{"compound": "AuPt", "space_group": "P4/nmm", "experiment": "Au0.5Pt0.5 (alloy): resistivity 43.5 μΩ cm (quenched single-phase solid solution, approximate maximum near 50% Au)", "method": "DFT-PBEsol", "phonon contribution to the basal-plane electrical resistivity at 300 K [μΩ cm]": 9.316, "phonon-limited electrical resistivity ρ_c at 300 K [μΩ cm]": 12.06, "λ_e-ph": 0.409, "electronic mean free path at T = 300 K [nm]": 11.72}
{"compound": "Ni₂TaZr₃", "space_group": "Fmm2", "method": "SevenNet-0 (machine-learned potential)", "remark": "without LO-TO splitting", "highest optical phonon frequency at Γ [1/cm]": 202}
{"compound": "In₅AlP₆", "space_group": "P3̄1m", "method": "hybrid DFT (HSE06)", "density of states within about 0.4 eV of the Fermi energy [states/eV per atom]": 0.267, "Hill shear modulus [GPa]": 24.36, "E_Hill [GPa]": 66.99, "highest Γ-point phonon frequency of the simulation cell [1/cm]": 292.5, "VRH Poisson's ratio": 0.375, "aggregate compressional wave velocity V_P [km/s]": 4.744}
{"compound": "CoIrCaSi₂", "space_group": "I4̄m2", "method": "hybrid DFT (HSE06)", "density of states within about 0.2 eV of the Fermi energy [states/eV per atom]": 0.224, "Hill shear modulus [GPa]": 96.37, "E_Hill [GPa]": 233.8, "C11 [GPa]": 284.4, "C12 [GPa]": 84.35, "C13 [GPa]": 72.47}
{"compound": "Nb₂Cu₄TlKS₈", "space_group": "Pm", "system": "-1% biaxial strain in the (100) plane", "method": "DFT (r2SCAN)", "calculated energy band gap [eV]": 1.7}
{"compound": "KLiMg2As2", "space_group": "P4mm", "method": "M06-HF", "calculated direct gap E_g,dir [eV]": 5.687}
{"compound": "TlLaNa₂I₆", "space_group": "R3", "system": "at 2 GPa", "method": "DFT-PBEsol", "remark": "without LO-TO splitting", "highest optical phonon frequency at Γ [1/cm]": 177}
{"compound": "D019 YMg3", "space_group": "P63/mmc", "method": "PET-OMAD-S (machine-learned potential)", "Hill shear modulus [GPa]": 24.34, "E_Hill [GPa]": 60.59, "C11 [GPa]": 73.79, "C12 [GPa]": 30.70, "C13 [GPa]": 15.17, "C33 [GPa]": 86.17}
{"compound": "Na₆OS₂", "space_group": "P3̄m1", "method": "r²SCAN+D4", "remark": "without LO-TO splitting", "highest optical phonon frequency at Γ [1/cm]": 418}
{"compound": "Mg₄Na₂Cs₂AsP₃", "space_group": "I4mm", "method": "DFT-PBEsol", "ΔH_f [eV per atom]": -0.6}
{"compound": "CdMgSTe", "space_group": "P3m1", "system": "-0.5% uniaxial strain along [0001]", "method": "hybrid DFT (HSE06)", "⟨ε_⊥⟩ [%]": 0.159}
{"compound": "Heusler InCu₂Y", "method": "DFT (r2SCAN)", "density of states within about 0.2 eV of the Fermi energy [states/eV per atom]": 0.330, "average Fermi velocity [10⁵ m/s]": 6.930}
{"compound": "orthorhombic barium disilicide", "system": "-3% uniaxial strain along [010]", "experiment": "unstrained BaSi2 (orthorhombic BaSi2 type, Pnma): band gap 1.3 eV (300 K, indirect)", "method": "DFT-PBEsol", "calculated energy band gap [eV]": 0.6}
{"compound": "SnCdCuAgSeS₃", "space_group": "P1", "method": "DFT-PBEsol", "mean atomic volume [Å3/atom]": 23}
{"compound": "SnCd₂GeAs₄", "space_group": "I4̄2m", "method": "PET-MAD-S 1.6 (machine-learned potential)", "remark": "without LO-TO splitting", "highest optical phonon frequency at Γ [1/cm]": 256}
{"compound": "GaCdCuS₃", "space_group": "Cm", "system": "+3% biaxial strain in the (001) plane", "method": "hybrid DFT (HSE06)", "calculated energy band gap [eV]": 1.3}